Cu (Fm-3m), Mo-Ti pair (Mo on Cu's site and Ti on Cu's site), 108-site supercell, 4.41 Å apart, on lattice sites 4.37 Å apart, sharing 2 host neighbours by r²SCAN -> Mo site moment, m(Mo) 0.01 Bohr magnetons, Ti site moment, m(Ti) 0.00 Bohr magnetons
HfB2 (P6/mmm), molybdenum diffusion via vacancies, on the Hf sublattice, in a pair with one Hf vacancy by RPBE on r²SCAN geometries -> transition-state molybdenum magnetic moment 0.88 Bohr magnetons